Computed values

Compound & Symmetry & Method & Remark & Electron effective mass [electron masses] \\
\hline
ordered K$_{1.5}$Na$_{0.5}$WO$_3$ & P$\bar{3}$, trigonal & r2SCAN & doubtful & 4.63 \\